{"formula": "the gas-phase reaction MoCp2 + Si(OH)(CH3)(OSiH3)2 → MoH(OSi(CH3)(OSiH3)2)Cp2", "case": "second reactant: a molecular model of a silanol beside a methyl; surface modeled: a low-k organosilicate", "xc": "transition-state theory with Eckart tunneling on ωB97M-V//ωB97X-D3(BJ)", "remark": "not checked against measurements; needs a change of spin, so may be far slower; another path, which needs no crossing of spins, may set the rate", "log10 of the reaction probability per collision (100 °C, singlet path, high-pressure limit)": -11.5, "log10 of the reaction probability per collision (200 °C, singlet path, high-pressure limit)": -10.8, "log10 of the reaction probability per collision (300 °C, singlet path, high-pressure limit)": -10.4, "log10 of the reaction probability per collision (400 °C, singlet path, high-pressure limit)": -10.0}
{"formula": "the gas-phase abstraction Al(C2H5)3 + O → Al(C2H4)(C2H5)2 + OH", "xc": "transition-state theory with Eckart tunneling on ωB97M-V//ωB97X-D3(BJ)", "remark": "in ωB97M-V at 300 °C it's limited by collisions, so only an upper bound; overstated, as the saddle lies below the reactants; the pair may be trapped as a complex", "log10 of the reaction probability per collision (100 °C, high-pressure limit)": 0.0, "log10 of the reaction probability per collision (200 °C, high-pressure limit)": 0.0, "log10 of the reaction probability per collision (300 °C, high-pressure limit)": 0.0, "log10 of the reaction probability per collision (400 °C, high-pressure limit)": 0.0}
{"formula": "gas-phase reaction Ta(N(CH3)2)5 + CH3OH → Ta(N(CH3)2)4(CH3O) + HN(CH3)2", "xc": "transition-state theory with Eckart tunneling on ωB97M-V//ωB97X-D3(BJ)", "remark": "this method missed its lab check on rates; overstated, as the saddle lies below the reactants", "log10 of the reaction probability per collision (100 °C, high-pressure limit)": -4.0, "log10 of the reaction probability per collision (200 °C, high-pressure limit)": -4.5, "log10 of the reaction probability per collision (300 °C, high-pressure limit)": -4.8, "log10 of the reaction probability per collision (400 °C, high-pressure limit)": -4.9}
{"formula": "gas-phase ligand exchange Rh(acac)(cod) + AlI3 → Rh(cod)I + Al(acac)I2", "case": "acac: acetylacetonate, cod: 1,5-cyclooctadiene", "xc": "transition-state theory with Eckart tunneling on ωB97M-V//ωB97X-D3(BJ)", "remark": "not checked against measurements; a far lower saddle may exist; overstated, as the saddle lies below the reactants; another path may be far faster", "log10 of the reaction probability per collision (100 °C, high-pressure limit)": -0.4, "log10 of the reaction probability per collision (200 °C, high-pressure limit)": -1.7, "log10 of the reaction probability per collision (300 °C, high-pressure limit)": -2.6, "log10 of the reaction probability per collision (400 °C, high-pressure limit)": -3.2}